Computed values

Calculations on Al substituting for Cr in Hf2CrN3 (P-3m1) (1 in 8) with r²SCAN+rVV10 (remark: doubtful: it includes the strain energy of another functional's geometry) yield a ΔE_sub of -0.40 eV.
Calculations on Bi on the Sn site (Bi_Sn) (site 1 of 3) in Sr2Cu3ZnSn4 (C222, #21) (1 in 12) with HSE06 yield a ΔE_sub of 0.14 eV.
Calculations on As substituting for Sb (next to 3 Ca, 1 Hf and 2 Zr) in Ca2HfZrSb4 (P2/m) (1 in 16) with HSE06 yield a ΔE_sub of -0.64 eV.
With mBEEF, we obtain for Nb on the Ti site (Nb_Ti) (site 2 of 2) in Ti4GaC2Se (P-6m2, #187) (1 in 16) (remark: doubtful: it includes the strain energy of another functional's geometry) a ΔE_sub of 0.31 eV.